{"compound": "W_Ta in a-Ta2N", "system": "mean over sites", "method": "RPBE on r2SCAN geometries", "remark": "not checked against measurements; a learned potential made the glass; sites were chosen for an easy hop of the host's atom", "E_bind to an adjacent Ta vacancy (> 0 for attraction) [eV]": -0.16, "migration barrier into a neighboring Ta vacancy [eV]": 0.56, "relative activation energy for vacancy hopping vs Ta (barrier difference less binding) [eV]": 0.05}
{"compound": "Zr_Ta in a-Ta4N5", "system": "mean over sites", "method": "RPBE on r2SCAN geometries", "remark": "not checked against measurements; a learned potential made the glass; sites were chosen for an easy hop of the host's atom", "E_bind to an adjacent Ta vacancy (> 0 for attraction) [eV]": 0.10, "migration barrier into a neighboring Ta vacancy [eV]": 0.86, "relative activation energy for vacancy hopping vs Ta (barrier difference less binding) [eV]": -0.23}
{"compound": "Ag on Ta's site in amorphous TaB2", "system": "mean over sites", "method": "PBEsol on r2SCAN geometries", "remark": "not checked against measurements; a learned potential made the glass; some hops differ from the host atom's; sites were chosen for an easy hop of the host's atom", "E_bind to an adjacent Ta vacancy (> 0 for attraction) [eV]": 0.47}
{"compound": "In on Ta's site in amorphous Ta2N", "system": "mean over sites", "method": "r2SCAN meta-GGA", "remark": "not checked against measurements; a learned potential made the glass; only 1 site gave a value; sites were chosen for an easy hop of the host's atom", "E_bind to an adjacent Ta vacancy (> 0 for attraction) [eV]": 0.90}
{"compound": "Mo_Ta in a-Ru50Ta50", "system": "mean over sites", "method": "r2SCAN meta-GGA", "remark": "not checked against measurements; a learned potential made the glass; only 2 sites gave a value; sites were chosen for an easy hop of the host's atom", "E_bind to an adjacent Ta vacancy (> 0 for attraction) [eV]": -0.07, "migration barrier into a neighboring Ta vacancy [eV]": 1.08}
{"compound": "Mo_Ta in a-Ta50C25N25", "system": "mean over sites", "method": "PBEsol on r2SCAN geometries", "remark": "not checked against measurements; a learned potential made the glass; sites were chosen for an easy hop of the host's atom", "E_bind to an adjacent Ta vacancy (> 0 for attraction) [eV]": -0.19}
{"compound": "W_Ta in a-Ru50Ta50", "system": "mean over sites", "method": "PBEsol on r2SCAN geometries", "remark": "not checked against measurements; a learned potential made the glass; only 1 site gave a value; sites were chosen for an easy hop of the host's atom", "E_bind to an adjacent Ta vacancy (> 0 for attraction) [eV]": -0.02}
{"compound": "Ga_Ta in a-TaN", "system": "mean over sites", "method": "PBEsol on r2SCAN geometries", "remark": "not checked against measurements; a learned potential made the glass; only 1 site gave a value; sites were chosen for an easy hop of the host's atom", "E_bind to an adjacent Ta vacancy (> 0 for attraction) [eV]": 0.60, "relative activation energy for vacancy hopping vs Ta (barrier difference less binding) [eV]": -2.09}
{"compound": "Ga_Ta in a-Ta2N", "system": "mean over sites", "method": "r2SCAN meta-GGA", "remark": "not checked against measurements; a learned potential made the glass; only 1 site gave a value; sites were chosen for an easy hop of the host's atom", "E_bind to an adjacent Ta vacancy (> 0 for attraction) [eV]": 0.31, "migration barrier into a neighboring Ta vacancy [eV]": 0.50, "relative activation energy for vacancy hopping vs Ta (barrier difference less binding) [eV]": -0.53}
{"compound": "Cu on Ta's site in amorphous Ru37Ta37N26", "system": "mean over sites", "method": "RPBE on r2SCAN geometries", "remark": "not checked against measurements; a learned potential made the glass; some hops don't start from their lowest state; some hops differ from the host atom's; only 2 sites gave a value; sites were chosen for an easy hop of the host's atom", "E_bind to an adjacent Ta vacancy (> 0 for attraction) [eV]": -0.36, "relative activation energy for vacancy hopping vs Ta (barrier difference less binding) [eV]": -0.84}
{"compound": "Li on Ta's site in amorphous Ru50Ta50", "system": "mean over sites", "method": "r2SCAN meta-GGA", "remark": "not checked against measurements; a learned potential made the glass; only 2 sites gave a value; sites were chosen for an easy hop of the host's atom", "E_bind to an adjacent Ta vacancy (> 0 for attraction) [eV]": 0.00, "migration barrier into a neighboring Ta vacancy [eV]": 0.12}
{"compound": "Na on Ta's site in amorphous Ta50C25N25", "system": "mean over sites", "method": "RPBE on r2SCAN geometries", "remark": "not checked against measurements; a learned potential made the glass; only 1 site gave a value; sites were chosen for an easy hop of the host's atom", "E_bind to an adjacent Ta vacancy (> 0 for attraction) [eV]": -0.10, "migration barrier into a neighboring Ta vacancy [eV]": 0.35, "relative activation energy for vacancy hopping vs Ta (barrier difference less binding) [eV]": -1.15}
{"compound": "Ru_Ta in a-Ru50Ta50", "system": "mean over sites", "method": "RPBE on r2SCAN geometries", "remark": "not checked against measurements; a learned potential made the glass; only 1 site gave a value; sites were chosen for an easy hop of the host's atom", "E_bind to an adjacent Ta vacancy (> 0 for attraction) [eV]": -0.03}
{"compound": "Rh_Ta in a-Ru37Ta37N26", "system": "mean over sites", "method": "PBEsol on r2SCAN geometries", "remark": "not checked against measurements; a learned potential made the glass; only 2 sites gave a value; sites were chosen for an easy hop of the host's atom", "E_bind to an adjacent Ta vacancy (> 0 for attraction) [eV]": -0.29, "migration barrier into a neighboring Ta vacancy [eV]": 0.96, "relative activation energy for vacancy hopping vs Ta (barrier difference less binding) [eV]": -0.31}
{"compound": "Zr on Ta's site in amorphous TaN", "system": "mean over sites", "method": "PBEsol on r2SCAN geometries", "remark": "not checked against measurements; a learned potential made the glass; sites were chosen for an easy hop of the host's atom", "E_bind to an adjacent Ta vacancy (> 0 for attraction) [eV]": 0.21, "relative activation energy for vacancy hopping vs Ta (barrier difference less binding) [eV]": -0.67}
{"compound": "Si_Ta in a-Ru37Ta37N26", "system": "mean over sites", "method": "r2SCAN meta-GGA", "remark": "not checked against measurements; a learned potential made the glass; some hops differ from the host atom's; only 2 sites gave a value; sites were chosen for an easy hop of the host's atom", "E_bind to an adjacent Ta vacancy (> 0 for attraction) [eV]": 0.41, "relative activation energy for vacancy hopping vs Ta (barrier difference less binding) [eV]": -1.15}
{"compound": "Ti_Ta in a-Ta50C25N25", "system": "mean over sites", "method": "r2SCAN meta-GGA", "remark": "not checked against measurements; a learned potential made the glass; sites were chosen for an easy hop of the host's atom", "E_bind to an adjacent Ta vacancy (> 0 for attraction) [eV]": -0.14, "migration barrier into a neighboring Ta vacancy [eV]": 0.79, "relative activation energy for vacancy hopping vs Ta (barrier difference less binding) [eV]": -0.42}
{"compound": "Ir on Ta's site in amorphous Ta2N", "system": "mean over sites", "method": "r2SCAN meta-GGA", "remark": "not checked against measurements; a learned potential made the glass; some hops don't start from their lowest state; some hops differ from the host atom's; only 2 sites gave a value; sites were chosen for an easy hop of the host's atom", "E_bind to an adjacent Ta vacancy (> 0 for attraction) [eV]": 0.45}
{"compound": "Ge_Ta in a-Ta36Si14N50", "system": "mean over sites", "method": "RPBE on r2SCAN geometries", "remark": "not checked against measurements; a learned potential made the glass; only 1 site gave a value; sites were chosen for an easy hop of the host's atom", "E_bind to an adjacent Ta vacancy (> 0 for attraction) [eV]": -0.01, "migration barrier into a neighboring Ta vacancy [eV]": 0.81, "relative activation energy for vacancy hopping vs Ta (barrier difference less binding) [eV]": -0.20}
{"compound": "W_Ta in a-Ni50Ta50", "system": "mean over sites", "method": "RPBE on r2SCAN geometries", "remark": "not checked against measurements; a learned potential made the glass; only 2 sites gave a value; sites were chosen for an easy hop of the host's atom", "E_bind to an adjacent Ta vacancy (> 0 for attraction) [eV]": -0.40, "migration barrier into a neighboring Ta vacancy [eV]": 0.51}
{"compound": "Ru_Ta in a-Ta4N", "system": "mean over sites", "method": "r2SCAN meta-GGA", "remark": "not checked against measurements; a learned potential made the glass; some hops differ from the host atom's; sites were chosen for an easy hop of the host's atom", "E_bind to an adjacent Ta vacancy (> 0 for attraction) [eV]": -0.25, "relative activation energy for vacancy hopping vs Ta (barrier difference less binding) [eV]": 0.83}
{"compound": "Mg_Ta in a-Ta50Si20N30", "system": "mean over sites", "method": "PBEsol on r2SCAN geometries", "remark": "not checked against measurements; a learned potential made the glass; sites were chosen for an easy hop of the host's atom", "E_bind to an adjacent Ta vacancy (> 0 for attraction) [eV]": 0.39, "migration barrier into a neighboring Ta vacancy [eV]": 0.41, "relative activation energy for vacancy hopping vs Ta (barrier difference less binding) [eV]": -1.66}
{"compound": "Mg_Ta in a-Ta50N32O18", "system": "mean over sites", "method": "PBEsol on r2SCAN geometries", "remark": "not checked against measurements; a learned potential made the glass; sites were chosen for an easy hop of the host's atom", "E_bind to an adjacent Ta vacancy (> 0 for attraction) [eV]": 0.23}
{"compound": "Rh_Ta in a-Ru50Ta50", "system": "mean over sites", "method": "PBEsol on r2SCAN geometries", "remark": "not checked against measurements; a learned potential made the glass; only 2 sites gave a value; sites were chosen for an easy hop of the host's atom", "E_bind to an adjacent Ta vacancy (> 0 for attraction) [eV]": -0.09, "migration barrier into a neighboring Ta vacancy [eV]": 1.26}